When sulfur-site nitrogen (N_{S}) in molybdenite (MoS2) (P63/mmc) (N↑ − N↓ equivalent to 1 μB at q = 0 and 0 μB at q = -1) is calculated with DD-r2SCAN (remark: such values missed their lab check), the vertical emission energy for radiative capture of an electron by the defect in charge state 0 is 1.08 eV, the vertical optical transition energy for electron ionization at q = -1 is 1.13 eV, the vertical optical emission energy, defect to valence band, charge -1 before capture is 0.24 eV and the vertical photoionization energy for hole emission from charge state 0 is 0.28 eV.
We ran rev-vdW-DF2 on the band of the O-H stretch of weakly hydrogen-bonded OH bonded to Ga (one mode per cell) at the reacting site before the step O-H* + O-AlMe2* → (O)2AlMe* + CH4 (earlier: AlMe3 monomer binds at O-H and loses Me as CH4) on amorphous InGaZnO4 surface carrying 6.9 × 10¹⁴ OH/cm² (cell covering 1.2 square nanometres) (remark: one small patch, and a learned potential made the glass) and found that its mean length of the bonds involved in the stretch is 0.975 Å.